Simulation summary

DFT-r2SCAN predicts that hexagonal SrHOI [P63mc] (-3% (0001) biaxial strain) has an ε(0) of 6.7. r2SCAN+D3(BJ) predicts that monoclinic Al2Cd4PNO4 [Cm] (remark: doubtful) has an ε(0) of 11.3.